Calculated properties

PBEsol ΔSCF on r²SCAN+rVV10 geometries gives a surface W atom (bonded to 10 W, and to Cl of the adsorbate; level with the adsorbate-free surface's top heavy atom; one of 4 alike) beside reacted AlCl3 (split into AlCl (on W) and 2 × Cl (on W)) on clean W(110) (surface concentration Γ = 0.88 nm⁻²) (remark: its lab check passed, but had no case like this; other products may be lower) a core-level W 4f7/2 binding energy (from the Fermi level, calibrated to one measured line) of 31.26 eV and a core-level W 4f7/2 binding-energy shift (relative to the substrate's own line) of -0.13 eV.